Calculated properties

PBEsol gives the (110) surface plane of Ba2PtH6 (space group Cmce, No. 64) (t_film = 5.4 Å) a surface energy σ of 0.55 J/m². PBE gives the (100) surface of CsGaS2-mC16 (space group C2/c) (10.7 Å film) a surface energy σ of 0.18 J/m². RPBE predicts that the (110) surface of L10 NiFe (space group P4/mmm) (3.5 Å film) (remark: doubtful: it includes the strain energy of another functional's geometry) has a surface energy σ of 2.00 J/m². PBEsol predicts that the (010) surface of Ni3Te2 (space group P21/m) (3.7 Å film) has a surface energy σ of 0.95 J/m². PBE predicts that the (100) surface plane of HfTiO4 (space group P-421m, No. 113) (t_film = 7.1 Å) (remark: doubtful: it includes the strain energy of another functional's geometry) has a surface energy σ of 1.03 J/m². EAM (force field) gives the (10-10) surface plane of hcp Ni (t_film = 8.5 Å) a surface energy σ of 1.75 J/m². Experimentally, Ni (Fm-3m) has a mean surface energy of 1.86 J/m². PET-OMAD-S (machine-learned potential) gives the (10-10) surface of TaMoN2 (space group P-3m1) (7.5 Å film) a surface energy σ of 2.11 J/m². PET-OMAD-S (machine-learned potential) gives the (010) surface plane of CrB-type ZrNi (t_film = 19.7 Å) a surface energy σ of 1.44 J/m². TPSS predicts that the (110) surface plane of H4NBr (space group P-43m, No. 215) (t_film = 8.4 Å) (remark: doubtful: it includes the strain energy of another functional's geometry) has a surface energy σ of 0.13 J/m². PET-MAD-S 1.6 (machine-learned potential) gives the (010) surface of GeSiO4 (space group Pc) (21.2 Å film) a surface energy σ of 1.65 J/m². vdW-DF-cx predicts that the (0001) surface of VAlBi (space group P3112) (12.1 Å film) (remark: doubtful) has a surface energy σ of 0.93 J/m². PBEsol gives the (001) surface plane of PdNiGeSi (space group P21/m, No. 11) (t_film = 18.0 Å) a surface energy σ of 1.46 J/m². PBEsol gives the (10-10) surface plane of Au5CuSn6 (space group P-3m1, No. 164) (t_film = 3.7 Å) a surface energy σ of 0.64 J/m². LDA gives the (11-20) surface plane of GaAl2P3 (space group P3m1, No. 156) (t_film = 3.8 Å) a surface energy σ of 0.87 J/m². r2SCAN gives the (101) surface plane of Bi2O2Te (space group I4/mmm, No. 139) (t_film = 11.5 Å) (remark: doubtful: it includes the strain energy of another functional's geometry) a surface energy σ of 0.44 J/m². PET-MAD-S 1.6 (machine-learned potential) gives the (11-20) surface plane of WMoC (space group P3m1, No. 156) (t_film = 4.6 Å) a surface energy σ of 3.37 J/m². PBE predicts that the (101) surface plane of TiSb2 (space group I4/mcm, No. 140) (t_film = 4.4 Å) has a surface energy σ of 0.87 J/m². PET-OMat-S (machine-learned potential) gives the (110) surface plane of NbNiSi (space group F-43m, No. 216) (t_film = 6.0 Å) a surface energy σ of 1.87 J/m². SevenNet-l3i5 (machine-learned potential) gives the (0001) surface plane of InGaO3 (space group R-3, No. 148) (t_film = 14.3 Å) a surface energy σ of 0.98 J/m². LDA predicts that the (11-20) surface plane of NbP (space group P-6m2, No. 187) (t_film = 6.7 Å) (remark: doubtful: it includes the strain energy of another functional's geometry) has a surface energy σ of 2.63 J/m². SevenNet-l3i5 (machine-learned potential) gives the (11-20) surface of w-BN (space group P63mc) (5.1 Å film) a surface energy σ of 1.90 J/m². PBEsol gives the (110) surface of LaZn2 (space group Imma) (9.8 Å film) a surface energy σ of 1.18 J/m². LDA predicts that the (11-20) surface plane of Ga2NP (space group P3m1, No. 156) (t_film = 3.6 Å) (remark: doubtful: it includes the strain energy of another functional's geometry) has a surface energy σ of 0.65 J/m². EAM (force field) gives the (110) surface plane of AlCu (space group P4/mmm, No. 123) (t_film = 4.0 Å) a surface energy σ of 1.32 J/m².